Pd(111) (clean surface), ordered monolayer of the phosphonic acid C6H7O3P (R-PO(OH)2 → RPO3H* + ½ H2, R = phenyl), packing density 4.36 molecules/nm², 2 per supercell
functional: optB88-vdW on rev-vdW-DF2 geometries
remark: not checked against measurements; r2SCAN+rVV10's magnetism here may be an artefact; noisy by about 0.05 eV
work function of the bare surface: 5.57 eV

a-InGaO (In:Ga = 1:5), Ga atom (bonded to 4 O; 2.91 Å from the defect) at interstitial H (charge -1; as H on metal; nearest metals Ga at 1.5 Å, In at 2.5 Å, Ga at 2.8 Å, Ga at 2.9 Å and Ga at 3.2 Å)
functional: LAK on r2SCAN geometries
remark: such values missed their lab check; a learned potential made the glass; usually not the lowest form at this charge
⁷¹Ga quadrupole coupling C_Q (eQV_zz/h): 20.2 MHz

SiBrI3_ads → SiI3_ads + Br_ads on silicon-terminated Mo5Si3(110)
functional: optB88-vdW//rev-vdW-DF2
remark: the same calculation in rev-vdW-DF2 missed its lab check
reaction barrier measured from the adsorbed reactant: 0.41 eV
apparent activation energy relative to the gas-phase reactant: -2.15 eV

N vacancy with added H and F near the interface of Si3N4 on the polar faces of GaN, a-Si3N4/GaN(0001) Ga-face, interface 1, 1.2 Å into the a-Si3N4
functional: r²SCAN
remark: one site in one model; one charge is only metastable; the same calculation in HSE06 missed its lab check
+1/0 trap level above the GaN valence band edge: 3.84 eV

In2O3(111) (bixbyite, Ia-3, fluorinated surface, 3.4 F/nm²), reaction In* + 3 F* + 2 NH3(g) → In vacancy + InF(NH2)2(g) + 2 HF(g) at a top In atom (originally bonded to 3 O and 3 F), simulation cell with a 1.78 nm² cross-section parallel to the surface
functional: rev-vdW-DF2//r2SCAN+rVV10
remark: r2SCAN+rVV10 missed its lab check on which materials etch
ΔE_rxn per atom removed (overall reaction): 6.30 eV

a Si vacancy near the interface of SiO2 on Si0.75Ge0.25(001) strained to Si, 0.9 Å into the Si0.75Ge0.25 from interface 1, at a site bonded to 2 O + 2 Si
functional: HSE
remark: one site in one model; its rebonding leaves an atom further out short of a bond
total spin moment in charge state -2: 0.00 μB
shortest O-Si distance across the vacancy in charge state -2: 1.67 angstrom

H/Si0.5Ge0.5(100)-(2×1) with two H per dimer, one on each atom, surface Si atom (bonded to 2 Si and Ge, and to Zn of the adsorbate; level with the adsorbate-free surface's top heavy atom) beside the adsorbed product of the step Si-H* + ZnEt2 → Si-ZnEt* + C2H6, θ = 0.82 nm⁻²
functional: r2SCAN+rVV10
remark: one random arrangement of the alloy; the product may have lower forms
min. Si-Si bond distance: 2.36 angstrom
d_max(Si–Si): 2.37 angstrom
Si-Ge bond distance: 2.47 angstrom
length of the Si-Zn bond to the adsorbed species: 2.33 angstrom

on Mo(110), the step Mo(cyclo-CCHCHCHCHCH)(C6H6)(a) → Mo(C6H6)(a) + cyclo-CCHCHCHCHCH(a)
functional: harmonic transition-state theory on rev-vdW-DF2
remark: this method missed its lab check on barriers; an adsorbate's ring lies on the surface, and has nearly left its metal; the saddle has no imaginary mode on a rigid slab
log10 of the forward rate coefficient in s⁻¹ at 200 °C: 3.0
log10 of the forward rate coefficient in s⁻¹ at 300 °C: 4.8
log10 of the forward rate coefficient in s⁻¹ at 400 °C: 6.0
log10 of the reverse reaction rate per site in s⁻¹ at unit coverages and 300 °C: 7.8